| formula | space group | functional | remark | mixing enthalpy with respect to P2/m SrCaI4 and P2/m SrCaBr4 [meV atom⁻¹] |
|---|---|---|---|---|
| monoclinic Sr2Ca2IBr7 | Cm | LDA | doubtful: it includes the strain energy of another functional's geometry | 2.962 |